Ge₂PbSe₄Sn (Pm), neutral V_{Pb} defect, 32-atom simulation cell, with respect to the elemental phases by DFT-LDA -> formation energy 2.41 eV
Se (P3₁21), neutral V_{Se} defect, 27-atom simulation cell, with respect to the elemental phases by GGA-PBEsol (remark: doubtful) -> formation energy 1.01 eV